{"formula": "MnFeInGa", "sg": "Pmmm", "xc": "optB88-vdW", "calculated bandgap [eV]": 0.0}
{"formula": "AgTl2AsS2", "sg": "#119", "case": "under 1 GPa pressure", "xc": "PBEsol", "V/N [Å^3/atom]": 26}
{"formula": "Sr2AlGeP", "sg": "#11", "xc": "r2SCAN", "mean first-shell distance at the Sr site [angstrom]": 3.244}
{"formula": "Sc2RuAgC", "sg": "P4/mmm", "xc": "PBEsol", "formation energy per atom [eV atom⁻¹]": -0.4}
{"formula": "Ru2Al3", "sg": "#139", "case": "+2.25% [100]/[001] shear strain", "xc": "v2-sregTM", "density of electronic states g(E) within roughly 0.2 eV on either side of the Fermi level [states/eV per atom]": 0.265}
{"formula": "AlBN2", "sg": "#115", "case": "-1.5% axial strain in the [100] direction", "xc": "r2SCAN", "lattice constant c [angstrom]": 8.238, "D_calc [g/cm3]": 3.443, "average nearest-neighbour interatomic distance [angstrom]": 1.704, "shortest B–neighbor distance in the first coordination shell [angstrom]": 1.627, "first-shell B bond distance (max.) [angstrom]": 1.650, "strain averaged over the two transverse directions [%]": 0.220}
{"formula": "Sr2AgZn", "sg": "P4/mmm", "xc": "PBEsol", "C33 [GPa]": 47.89, "C44 [GPa]": 19.91, "polarization-averaged intraband plasma energy [eV]": 4.981, "ω_p (basal plane) [eV]": 4.955, "Drude plasma energy ħω_p along the c axis [eV]": 5.033, "mean ρ_0 × λ over crystal directions [10⁻¹⁶ Ω m²]": 12.13}
{"formula": "BSH", "sg": "#11", "xc": "HSE06+D3", "calculated direct band gap [eV]": 4.409}
{"formula": "PtCu3", "sg": "#12", "xc": "r2SCAN", "remark": "without LO-TO splitting", "ω_max(Γ) [cm^-1]": 247}
{"formula": "AlB3N3As", "sg": "#160", "xc": "MACE-MPA-0 (machine-learned potential)", "lowest Γ-point phonon frequency excluding acoustic modes (imaginary reported as negative) [cm^-1]": 123.1}
{"formula": "RuAl2", "sg": "I4/mmm", "case": "+1.5% uniaxial strain along [001]", "xc": "HISS", "strain energy [meV per atom]": 2.181, "applied uniaxial stress (σ > 0 for tension) [GPa]": 3.468}
{"formula": "YBiO4", "sg": "#15", "case": "in the unit cell of LaBiO4", "xc": "HSE06", "calculated direct band gap [eV]": 2.061}